With PET-MAD-S 1.6 (machine-learned potential), we obtain for V₄MoAl (P4/mmm) an elastic stiffness constant C44 of 51.02 GPa, a ν_H of 0.340, a longitudinal wave velocity of the polycrystalline aggregate of 5.953 km/s, an isotropic aggregate V_S of 2.933 km/s and a Debye characteristic temperature from elastic data of 406.0 K. With HSE, we obtain for ordered Al₀.₅In₀.₅P₀.₅Sb₀.₅ (Cm) a crystallographic density D_x of 4.538 g cm⁻³, an average nearest-neighbor distance of 2.500 angstrom, an a of 13.92 angstrom, a b-axis length of 4.248 angstrom, a cell parameter along the c axis of 7.404 angstrom and a conventional unit-cell parameter β of 99.97 degrees.